Calculated properties

Crystal & Symmetry & Functional & Mean nearest-neighbour (NN) distance of cadmium for a coordination number of 4 [Å] & Mean nearest-neighbour (NN) distance of magnesium for a coordination number of 4 [Å] \\
\hline
MgCd5S6 & Cm & HSE06 hybrid DFT & 2.547 & 2.461 \\